Calculated properties

Calculations on pyrochlore In2Mn2O7 with r²SCAN+rVV10 yield a calculated energy band gap of 1.34 eV.

With DFT (r2SCAN), we obtain for Al5CdO8 in F-43m a bulk elastic modulus of 193 GPa.

With r²SCAN+DMFT at 600 K, we obtain for Ru3Ba2O10 in C2/m a relative change in resistivity for a tenfold reduction in the assumed scattering rate of 31 % and an electronic thermal conductivity κe in the paramagnetic state at 600 K from DMFT of 4.8 W m-1 K-1.

Calculations on TcMo2Se4 in P-1 with r²SCAN+rVV10 yield a bulk elastic modulus of 47 GPa.

Calculations on the (0 0 1) facet of KRbTe in P4/nmm with r²SCAN+rVV10 yield a surface energy per unit area of 0.22 J/m².

Calculations on wurtzite-derived MoZn3N4 with perturbation theory (r²SCAN) yield an ion-clamped dielectric constant passed to AMSET of 7.0.

Calculations on dialuminium titanium pentaoxide in Pnma with DD-r²SCANH yield a calculated energy band gap of 5.58 eV.

Calculations on Sn3MgLa2Sr2O12 in P1 with DFT (r2SCAN) yield a ΔEf of -2.77 eV per atom.

Calculations on MgTiN2 in R-3m with evGW0 from r²SCAN yield a smallest direct gap from eigenvalue self-consistent GW0 of 2.76 eV.

Calculations on FeYSbO6 in C2 with DFT (r2SCAN) yield an elastic shear modulus of 69 GPa and a Young's modulus of 180 GPa.

Calculations on Co2SmP2 in I4/mmm with DFT (r2SCAN) yield a ΔEf of -1.02 eV per atom.

With r²SCANh, of the electrons alone, at long wavelengths, we obtain for Y3AlO6 in Cmc21 a Δn of 0.020 and a refractive index of 1.884.

Calculations on TiV2O4 in Fd-3m with Boltzmann equation in the hybrid HSE06 (remark: without scattering by spins) yield a κL anisotropy (max/min) at 300 K from the HSE06 phonon BTE of 1.00, a phonon thermal conductivity κph in the direction where it is lowest, from the Boltzmann equation with HSE06 at 300 K of 29.17 W m-1 K-1 and a directionally averaged HSE06 κL at 300 K of 29.2 W m-1 K-1.

With r²SCAN+rVV10, we obtain for K2TeSe3 in P2_1/c an atomic volume of 34.5 Å³/atom.

Calculations on Ti5Mo3 in C2/m with r²SCAN+rVV10 yield a bulk elastic modulus of 161 GPa.

With r²SCAN+rVV10, we obtain for CePbBa2O6 in P2_1/c an atomic volume of 16.3 Å³/atom.